Calculated properties

1. BaSrSn2Se4 [#10]: WC E_form -1.32 eV per atom
2. IrNiGe2 [#26]: PET-OMat-S (machine-learned potential) E_form -0.30 eV per atom
3. PtAgCu [I4mm]: HSE06 calculated VBM–CBM gap 0.00 eV
4. Al2Sn4O11 [#2]: GGA-PBEsol (remark: doubtful: it includes the strain energy of another functional's geometry) E_form -1.85 eV per atom
5. BaMg2AsBi [#156]: B3PW91 calculated VBM–CBM gap 1.52 eV
6. BeZn3Se3Te [#25]: r²SCAN frequency of the lowest Γ-point optical mode (negative values denote imaginary frequencies) 53.06 cm^-1
7. Ti2CSi MAX phase, +1.5% isotropic strain within the (0001) plane: PBEsol+DMFT maximum long-time d-shell magnetic moment in the paramagnetic phase 0.060 μ_B, largest instantaneous d-shell moment m_inst 1.560 μ_B, quasiparticle mass enhancement factor m*/mb 1.100
8. Co2Pt2NiAl [#99]: TPSS net magnetization 0.55 Bohr magnetons per atom
9. W2VSi6 [Fmmm]: GGA-PBEsol electrical resistivity at 300 K 18.3 μΩ cm
10. CsCd4P2As [#123]: LDA (remark: doubtful: it includes the strain energy of another functional's geometry) E_form -0.17 eV per atom
11. YCuNiGe2 [#119]: r2SCAN+rVV10 D(E) averaged from about 0.2 eV below to about 0.2 eV above EF 0.372 states/eV per atom
12. ScNbMoGa [P4mm], +1% biaxial strain in the (110) plane, other dimensions held: HISS frequency of the lowest Γ-point optical mode (negative values denote imaginary frequencies) 86.08 cm^-1
13. GeSiC2 [#115], +1.2% isotropic strain within the (001) plane: r²SCAN volume 11.3 Å³ per atom
14. In3AlP2As2 [#38], +1% [001] uniaxial strain: HSE06 calculated VBM–CBM gap 1.25 eV
15. Li2GaScO4 [#82]: MACE-MPA-0 (machine-learned potential) G_VRH 40.45 GPa, E_Hill 104.6 GPa, single-crystal elastic constant C11 106.0 GPa, single-crystal elastic constant C12 63.86 GPa, single-crystal elastic constant C13 73.96 GPa, single-crystal elastic constant C33 135.8 GPa
16. YZr3N4 [#221]: LDA D(E) averaged from about 0.2 eV below to about 0.2 eV above EF 0.282 states/eV per atom